α-alumina, Nb_Al center, charge -1, spin 3/2, about C3 symmetry, nucleus: Al with 6 O at 1.81 to 1.98 Å, 3.55 Å from the atom with the most spin, mean of 3 alike by HSE06 hybrid DFT (remark: the isotropic part lacks core polarization) => ²⁷Al isotropic hyperfine coupling constant 6.56 MHz, b(²⁷Al) = (A∥ − A_iso)/2 0.57 MHz
aluminum nitride (AlN), Mg_Al–C_N pair, charge -1, spin 1/2, about C3v symmetry, nucleus: Al with 4 N at 1.86 to 1.91 Å, 4.92 Å from the atom with the most spin, mean of 3 alike by HSE06 hybrid DFT (remark: the isotropic part lacks core polarization) => ²⁷Al isotropic hyperfine coupling constant 1.76 MHz, b(²⁷Al) = (A∥ − A_iso)/2 0.46 MHz
hexagonal boron nitride, B_N–Al_B pair, at the measured lattice, charge -1, spin 1/2, about Cs symmetry, nucleus: Al with 3 N at 1.77 to 2.05 Å and 1 B at 1.91 Å, part of the defect, 1.91 Å from the atom with the most spin by r2SCAN on HSE06 geometries (remark: the isotropic part lacks core polarization) => ²⁷Al isotropic hyperfine coupling constant 272 MHz, b(²⁷Al) = (A∥ − A_iso)/2 23.5 MHz
hafnon (hafnium silicate), F_O–Al_Si pair, charge +1, spin 1/2, about C1 symmetry, nucleus: Al with 3 O at 1.68 to 1.79 Å and 1 F at 1.73 Å, part of the defect, 1.79 Å from the atom with the most spin by HSE06 hybrid DFT (remark: the isotropic part lacks core polarization) => ²⁷Al isotropic hyperfine coupling constant -23.2 MHz, b(²⁷Al) = (A∥ − A_iso)/2 1.40 MHz
magnesium oxide (MgO), Sc_Mg–Al_Mg pair, charge +1, spin 1/2, about C2v symmetry, nucleus: Al with 6 O at 1.93 to 1.99 Å, part of the defect, 3.02 Å from the atom with the most spin by DD-PBE0 on HSE06 geometries (remark: the isotropic part lacks core polarization) => ²⁷Al isotropic hyperfine coupling constant 49.7 MHz, b(²⁷Al) = (A∥ − A_iso)/2 0.59 MHz
HfZrO4 (space group Pc), Al on Hf's site next to W on Hf's site, polar orthorhombic phase, Hf and Zr in alternate (001) planes, charge -1, spin 1, about C1 symmetry, nucleus: Al with 6 O at 1.89 to 2.13 Å, part of the defect, 3.72 Å from the atom with the most spin by HSE06 hybrid DFT (remark: the isotropic part lacks core polarization) => ²⁷Al isotropic hyperfine coupling constant 4.01 MHz, b(²⁷Al) = (A∥ − A_iso)/2 0.56 MHz
baddeleyite (zirconia), Al_Zr–Al_Zr pair, charge -1, spin 1/2, about C1 symmetry, nucleus: Al with 4 O at 1.84 to 1.88 Å, part of the defect, 2.65 Å from the atom with the most spin by DD-PBE0 on HSE06 geometries (remark: this charge is never the stable one; the isotropic part lacks core polarization) => ²⁷Al isotropic hyperfine coupling constant -11.8 MHz, b(²⁷Al) = (A∥ − A_iso)/2 0.37 MHz
4H-SiC (space group P63mc), Al on Si's site next to B on C's site, 4H polytype, charge +1, spin 1/2, on the hexagonal site of Si and the quasi-cubic site of C, about Cs symmetry, nucleus: Al with 3 C at 1.93 Å and 1 B at 2.38 Å, part of the defect, 2.38 Å from the atom with the most spin by r2SCAN on HSE06 geometries (remark: this charge is never the stable one; probably depends on the cell's size; a mean over unlike nuclei or directions; the isotropic part lacks core polarization) => ²⁷Al isotropic hyperfine coupling constant -7.70 MHz, b(²⁷Al) = (A∥ − A_iso)/2 0.91 MHz
beta-silicon nitride, Si_N–Al_Si pair, charge +1, spin 1/2, on the N site with 3 Si at a mean 1.73 Å, about C1 symmetry, nucleus: Al with 3 N at 1.77 to 1.79 Å and 1 Si at 2.49 Å, part of the defect, 2.49 Å from the atom with the most spin by HSE06 hybrid DFT (remark: this charge is never the stable one; the isotropic part lacks core polarization) => ²⁷Al isotropic hyperfine coupling constant -7.78 MHz, b(²⁷Al) = (A∥ − A_iso)/2 9.15 MHz